3C-silicon carbide, gold on the carbon site (Au_C), charge +2, 1 unpaired electron, no free-carrier scattering, 1e20 defects/cm³ | r²SCAN + T-matrix and Boltzmann transport (remark: this method missed its lab check on dopants that give free carriers; the defect's scattering is probably a little low; leaves out scattering by the defect's spin or reorientation; may not be converged in the phonon mesh; rough, as its electronic state depends on the k-points; its structure depends on the supercell's size) | κ_lat at room temperature with the defect modeled as a pure force-constant perturbation 221 W/mK
β-Ga2O3 [C2/m], Pb on Ga's site, octahedral Ga site, charge +1, no free-carrier scattering, 1e20 defects/cm³, averaged over directions | r²SCAN + T-matrix and Boltzmann transport (remark: this method missed its lab check on dopants that give free carriers) | lattice thermal conductivity κ_L at room temperature in the mass-only approximation for defect scattering 15.1 W/mK